formula & symmetry & case & method & remark & result \\
\hline
ZrTaSnSe6 & Cm & - & vdW-DF-C09 & doubtful: it includes the strain energy of another functional's geometry & ΔE$_{f}$ -0.84 eV atom⁻¹ \\
scandium nickel aluminum germanide Sc$_{2}$NiAl$_{4}$Ge$_{2}$ & I4/mmm & - & vdW-DF3-opt1 & - & mean density of states in a window of roughly ±0.2 eV centred on E$_{F}$ 0.355 states/eV per atom \\
silver chromium oxide Ag$_{2}$CrO$_{2}$ & P$\bar{3}$m1 & - & HSE12s & - & magnetic moment 0.57 μB per atom \\
zirconium niobium carbide ZrNb$_{3}$C$_{4}$ & R$\bar{3}$m & neutral antisite Zr on the Nb sublattice (site 1 of 2), supercell of 32 atoms & GGA-PBEsol & - & mean density of states in a window of roughly ±0.4 eV centred on E$_{F}$ 0.323 states/eV per atom \\